First-principles data

| Crystal | Case | Functional | Remark | Result |
|---|---|---|---|---|
| organosilica glass (SiCOH) with Si:CH3 = 3:1 (model composition Si$_{30}$C$_{10}$O$_{55}$H$_{30}$) | reaction Si-CH3 + H2 → Si-H + CH4 of one molecule with one Si-CH3 bond, unreacted molecule next to one representative bond, d(Si–C) = 1.83 Å, attacked Si bound to 3 O + 1 C, leaving C to 3 H + 1 Si, angles to the bond at C = 109°, 111°, 113° | r2SCAN+rVV10 | the glass is a bond-switching model | distance between the attacked Si and the leaving C 1.83 angstrom; separation between the Si under attack and the incoming molecule's attacking H 4.09 angstrom; distance d(H–H) between the molecule's attacking atom and the atom being transferred 0.75 angstrom; distance between the leaving C and the transferred H 3.52 angstrom |
| amorphous SiBCN network in which 8% of the atoms are hydrogen (simulation cell Si$_{28}$B$_{24}$N$_{54}$C$_{8}$H$_{10}$) | reaction Si-C + H2 → Si-H + H-C of one molecule with one Si-C bond, unreacted molecule next to one representative bond, d(Si–C) = 1.9 Å, attacked Si bound to 3 N + 1 C, leaving C to 2 B + 2 Si, angles to the bond at C = 99°, 107°, 119° | r2SCAN+rVV10 | the glass is a bond-switching model | distance between the attacked Si and the leaving C 1.90 angstrom; separation between the Si under attack and the incoming molecule's attacking H 5.17 angstrom; distance d(H–H) between the molecule's attacking atom and the atom being transferred 0.75 angstrom; distance between the leaving C and the transferred H 5.72 angstrom |
| amorphous SiOCN with 11% H (modelled as Si40O40N18C10H14) | reaction Si-C + H2 → Si-H + H-C of one molecule with one Si-C bond, at one 1.98 Å bond picked for a low transition state, with the attacked Si bonded to 2 O, 1 N and 1 C, and the leaving C to 2 H and 2 Si at angles of 97°, 109° and 140° to the bond, in the product | r2SCAN+rVV10 | the glass is a bond-switching model | distance between the attacked Si and the leaving C 3.45 angstrom; separation between the Si under attack and the incoming molecule's attacking H 1.46 angstrom; distance d(H–H) between the molecule's attacking atom and the atom being transferred 2.02 angstrom; distance between the leaving C and the transferred H 1.09 angstrom |
| organosilicate glass (SiCOH) with two methyl groups to three Si (modelled as Si27C18O45H54) | reaction Si-CH3 + NH3 → Si-NH2 + CH4 of one molecule with one Si-CH3 bond, at one 1.83 Å bond picked for a low product, with the attacked Si bonded to 3 O and 1 C, and the leaving C to 3 H and 1 Si at angles of 110°, 111° and 113° to the bond, with the molecule beside it, before it reacts | r2SCAN+rVV10 | the glass is a bond-switching model | distance between the attacked Si and the leaving C 1.83 angstrom; Si···N separation of the attacked centre and the guest molecule's N 4.44 angstrom; N(molecule)–H(transferred) distance 1.02 angstrom; distance between the leaving C and the transferred H 4.75 angstrom |
| hydrogenated amorphous silicon carbonitride (SiCN:H) with 39% H (modelled as Si36N22C28H54) | reaction Si-C + H2S → Si-SH + H-C of one molecule with one Si-C bond, at one 1.84 Å bond picked as typical, with the attacked Si bonded to 2 N and 2 C, and the leaving C to 2 H and 2 Si at angles of 106°, 113° and 114° to the bond, with the molecule beside it, before it reacts | r2SCAN+rVV10 | the glass is a bond-switching model | distance between the attacked Si and the leaving C 1.87 angstrom; Si···S separation of the attacked centre and the guest molecule's S 3.33 angstrom; S(molecule)–H(transferred) distance 1.35 angstrom; distance between the leaving C and the transferred H 2.77 angstrom |
| non-crystalline silicon oxycarbide containing 9 atom % C but no H (simulation cell Si$_{42}$C$_{10}$O$_{64}$) | reaction Si-C + H2O → Si-OH + H-C of one molecule with one Si-C bond, at one 1.89 Å bond picked as typical, with the attacked Si bonded to 3 O and 1 C, and the leaving C to 4 Si at angles of 107°, 114° and 117° to the bond, in the product | r2SCAN+rVV10 | the glass is a bond-switching model | distance between the attacked Si and the leaving C 3.12 angstrom; Si···O separation of the attacked centre and the guest molecule's O 1.64 angstrom; O(molecule)–H(transferred) distance 2.06 angstrom; distance between the leaving C and the transferred H 1.07 angstrom |
| OSG network (SiCOH) of composition Si$_{32}$C$_{16}$O$_{48}$H$_{32}$ whose bridging units are 25% CH$_{2}$ | reaction Si-C + NH3 → Si-NH2 + H-C of one molecule with one Si-C bond, pre-reactive complex, single site picked for low TS energy, d(Si–C) = 1.88 Å, attacked Si coordination 1 O + 3 C, leaving C coordination 2 H + 2 Si, angles to the bond at C = 103°, 112°, 120° | r2SCAN+rVV10 | the glass is a bond-switching model | distance between the attacked Si and the leaving C 2.00 angstrom; Si···N separation of the attacked centre and the guest molecule's N 1.98 angstrom; N(molecule)–H(transferred) distance 1.02 angstrom; distance between the leaving C and the transferred H 2.47 angstrom |
| hydrogenated a-SiC containing 42 atom % H (Si$_{40}$C$_{44}$H$_{60}$ supercell) | reaction Si-C + HF → Si-F + H-C of one molecule with one Si-C bond, at one 1.9 Å bond picked for a low transition state, with the attacked Si bonded to 4 C, and the leaving C to 4 Si at angles of 86°, 121° and 122° to the bond, in the product | r2SCAN+rVV10 | the glass is a bond-switching model | distance between the attacked Si and the leaving C 2.63 angstrom; Si···F separation of the attacked centre and the guest molecule's F 1.71 angstrom; F(molecule)–H(transferred) distance 1.59 angstrom; distance between the leaving C and the transferred H 1.08 angstrom |